DFT results

r2SCAN gives an N vacancy close to the SiO₂/GaN interface for the two polar orientations of GaN (depth 3.9 Å in GaN, interface 1 = Ga-polar (0001) GaN meeting SiO₂, 4 Ga nearest neighbours) (remark: one site in one model; shallow levels aren't counted) a stable charge state q at EF = EV (GaN) of 1 e and a stable charge state at the CBM of GaN of 0.00 e.